First-principles data

1. Ta + Pb system (two neutral atoms in free space), lowest state found, referenced to the free atoms: scalar-relativistic MP2 (remark: not checked against measurements) interaction energy ΔE_int at 1 Å 341.4 eV, interaction energy ΔE_int at 1.1 Å 218.8 eV
2. α-cristobalite SiO2(101) surface with 4.9 single silanol groups per nm², band of the Si-O stretch of OH bonded to Si (2 modes per cell) at the reacting site before the step Hf-O-H* + SiH(NMe2)3 → Hf-O-SiH(NMe2)2* + HNMe2 (earlier: HfCl4 binds at O-H and loses Cl as HCl, then H2O replaces the grafted group's Cl with OH, releasing HCl (three times)), A_cell = 1.6 nm²: DFT (PBEsol) (remark: not checked against measurements; rough, from few k-points) in-plane IR intensity per cell (x + y) 180 km/mol
3. fluorinated monoclinic HfO2(-111), with 18.3 F per nm², C atom (bonded to H and 2 C; one of 3 alike) of intact adsorbed pyridine, coverage 0.76 per nm²: PBEsol ΔSCF on r2SCAN+rVV10 geometries (remark: not checked against measurements; the surface is metastable, as it has a lower form; a bond of the surface opens) C 1s core-level shift relative to C bonded to H and 2 C in gas-phase pyridine, averaged over 3 such atoms 0.53 eV
4. clean rutile-SnO2(110) slab, C atom (in C2H3O2; bonded to 2 O and C) of reacted acetic acid (split into C2H3O2 (on Sn) and H (on O)), adsorbed at an areal density of 0.78/nm²: HSE06 ΔSCF on r2SCAN+rVV10 geometries (remark: its lab check passed, but had no case like this; other products may be lower; less sure, as electrons probably drifted into a level that the hole pulls down) C 1s core-level binding energy (CLBE, from the surface's pre-adsorption vacuum level, aligned to one measured peak) 295.65 eV
5. 4-atom Sb nanocluster on the Si(100)-(2×1) surface whose dimer atoms are each terminated by one H, best structure from the search, no reaction with the substrate: HSE06+D3(BJ)//r2SCAN+rVV10 (remark: the same calculation in r2SCAN+rVV10 missed its lab check; a much lower form may have been missed; the flat form isn't level) mean adsorption energy per atom relative to free atoms (positive = exothermic) 2.48 eV
6. reaction Ti(N(CH3)2)2Cl2* → Ti(N(CH3)2)2Cl* + Cl* on Al-terminated γ-TiAl(110) precovered with 7.3 Cl per nm², lateral cell area: 1.37 nm²: harmonic transition-state theory on RPBE//rev-vdW-DF2 (remark: the layer has a lower arrangement that the search missed; the saddle has no imaginary mode on a rigid slab; the surface itself rearranges; counts from the reactant's rearranged layer; the top may be too high, as its layer is in a higher form than the reactant's; the search may have missed a lower arrangement of the layer; may include a further rebuilding of the surface; the layer is metastable; any barrier to entering the layer is left out; may be too fast, as any rise to the separated fragments isn't counted) base-10 logarithm of the reaction probability per incident gas molecule at 300 °C, if not blocked by the layer -37.0
7. AlF2(a) → AlF(a) + F(a) on the Al-terminated (10-11) face of Ni2Al3: RPBE//rev-vdW-DF2 (remark: this method puts whole depositions too far uphill) reaction energy for separately adsorbed reactants and products -0.39 eV
8. NbC in Fm-3m, Ti on Nb's site, rich limits set by the pure elements or spontaneous vacancies, ignoring other compounds: DFT (r2SCAN) (remark: not checked against measurements) defect formation energy of dissolved Ti, Nb-rich chemical potentials, bulk Ti reference -2.25 eV, defect formation energy of dissolved Ti, C-rich chemical potentials, bulk Ti reference -2.31 eV
9. step H2O* + I* → HI* + OH* on tetragonal MoSi2(110) terminated by Mo/Si: r2SCAN+rVV10//rev-vdW-DF2 (remark: the same calculation in rev-vdW-DF2 missed its lab check) transition-state energy relative to the separately adsorbed reactants 0.93 eV
10. Ga2O3 in the amorphous state, Ga atom (bonded to 6 O; 3.13 Å from the defect) at an O vacancy (charge +2; the missing O was bonded to 3 Ga; nearest metals Ga at 2.1 Å, Ga at 2.1 Å, Ga at 2.2 Å, Ga at 3.1 Å and Ga at 3.1 Å): DFT (r2SCAN) (remark: not checked against measurements; a learned potential made the glass; without the cell's charged background, about 0.2 eV higher per unit of positive charge; with the core hole its sign may differ) initial-state Ga 1s core-level binding energy shift relative to the Ga average in the defect-free film -0.05 eV, Ga 1s BE shift (initial state only, same atom, defective minus pristine) 0.27 eV
11. Bi diffusion in bulk fcc Rh: RPBE (remark: the same calculation in r2SCAN missed its lab check) Q_d, including any defect formation 2.94 eV
12. C vacancy near the interface of SiO2 on the polar faces of 4H-SiC (model 3), 1.2 Å deep in 4H-SiC from interface 1, SiO2 on the (0001) Si face, 4-fold Si-coordinated site: DFT (r2SCAN) (remark: one site in one model; the same calculation in HSE06 missed its lab check) thermodynamic charge-state transition energy (0/-1) measured from the valence band top of 4H-SiC 2.32 eV